Simulation summary

compound	system	method	remark	¹⁷O NMR quadrupolar coupling parameter C_Q [MHz]	asymmetry parameter of the nuclear quadrupole interaction
InGaZnO₄ (amorphous, low density, 4.75 g/cm³)	O atom (bonded to 2 In, 1 Ga and 1 Zn; 3.48 Å from the defect) at an O vacancy (charge 0; the missing O was bonded to 3 In; nearest metals In at 1.9 Å, In at 2.0 Å, In at 3.0 Å, Zn at 3.3 Å and In at 3.6 Å)	DFT (r2SCAN)	such values missed their lab check; a learned potential made the glass	-3.58	0.41